Simulation summary

Q: What does HSE12s give for the (10-10) face of ZrRhGa (P-62m) (6.2 Å thin film)?
A: The calculated bandgap energy is 0.00 eV.

Q: What does HSE06 hybrid DFT give for a (110) film of MnFe2Ge (about 8 Å thick, with Co for the outermost Fe)?
A: The calculated bandgap energy is 0.00 eV.